Simulation summary

At the PBEsol on r²SCAN+rVV10 geometries level, a freestanding Hf0.5Zr0.5O2 membrane with (100) faces and 6 cation layers, derived from the polar oIII polymorph (Pca2_1) (polar axis c, Hf and Zr in alternate planes, with 2 H2O taken up on each face per 26 Å² cell) (remark: not checked against measurements; sensitive to the arrangement of H) shows a vacuum level offset ΔE_vac (positive polar face minus negative polar face) of -0.34 eV. According to r²SCAN ΔSCF, a substitutional Pd dopant in diamond (C) (charge +2, atom: C with 3 C at 1.50 Å and 1 Pd at 1.85 Å, 1.9 Å from the defect) (remark: such values missed their lab check; one k-point can split like atoms by about 0.3 eV) has a change in carbon 1s binding energy from its perfect-crystal value of 1.49 eV, an initial-state contribution to the C 1s core-level shift relative to the perfect crystal of 2.14 eV and a final-state relaxation contribution to the C 1s BE shift from the perfect-lattice value of -0.65 eV. According to transition-state theory on RPBE//r²SCAN+rVV10, the reaction Cl* + H* → HCl(g) (recombinative desorption) at facing atoms of two dimer rows (Ge-Cl and Ge-H) on Ge(001)-(2×1), bare except at the reaction site (2.56 nm² cell) (remark: r2SCAN+rVV10 missed its lab check on barriers) has a log10 k (k in s⁻¹) at 300 °C of 3.6, a log10 k (k in s⁻¹) at 400 °C of 5.1 and a log10 k (k in s⁻¹) at 500 °C of 6.2. At the LAK on r²SCAN geometries level, an In atom (neighbours O at 2.10, 2.12, 2.15 and 2.23 Å; H at 1.84 Å; nearest metal In at 3.17 Å; 1.84 Å from the defect) at an O vacancy holding two H (charge 0; as two H on metals; the missing O was bonded to 3 In and 1 Zn; nearest metals In at 2.2 Å, Zn at 2.2 Å, In at 2.3 Å, In at 2.5 Å and Ga at 3.2 Å) in amorphous In-Ga-Zn oxide (In:Ga:Zn = 4:1:1) (remark: such values missed their lab check, which had only other elements; a learned potential made the glass) shows a ¹¹⁵In quadrupolar coupling constant C_Q of 304 MHz and an electric field gradient asymmetry parameter of 0.73. At the HSE06 on r²SCAN+rVV10 geometries level, wurtzite AlN co-doped with Zn (25% of cation sites) and Mo (8.33% of cation sites) (stress-free, one quasi-random Al32Zn12Mo4N48 cell, lowest unconstrained path found for polarization reversal in 48 formula units) (remark: an electronic state is unsure; a structure has almost no gap, so the k-mesh may be too coarse) shows a calculated electronic band gap (at the transition state) of 0.74 eV. At the ωB97X-D3(BJ) level, an intermediate of the gas-phase ligand exchange MoI4 + Zn(C2H5)2 → Mo(C2H5)I3 + Zn(C2H5)I (triplet, with both the old and the new bonds, off the path) shows a Zn–I separation for the bond created by the reaction of 2.82 Å and a Zn-I MBO (bond formed on reaction) of 0.26. According to HSE06 on r²SCAN geometries, a Ga atom (bonded to 4 O; 3.50 Å from the defect) at an O vacancy holding one H (charge -1; as H on metal; the missing O was bonded to 3 Ga; nearest metals Ga at 1.8 Å, Ga at 1.8 Å, Ga at 2.6 Å, Ga at 3.4 Å and Ga at 3.5 Å) in amorphous In-Ga-O with In:Ga = 1:5 (remark: such values missed their lab check; a learned potential made the glass; metals trap two of the electrons, and in HSE06 such forms are almost never as stable as charge +1; includes a lasting rearrangement of the glass) has a ⁷¹Ga quadrupole coupling constant (C_Q) of 19.2 MHz. At the rev-vdW-DF2 level, atomic F on the Ru/Si-terminated CsCl-type RuSi(110) surface (the most weakly bound atom of an adsorbed layer of 9.6 F atoms/nm² (7 per cell), with the others left on the surface, most stable site) (remark: metastable, as a structure with another adatom moved lies lower) shows a vertical offset of F above the highest atoms of the clean substrate of 1.75 Å, a distance between F and the closest Si atom of 1.67 Å, a distance between F and its nearest F neighbour in the adsorbed layer of 2.40 Å and a net charge on fluorine (Bader partitioning) of -0.79 e.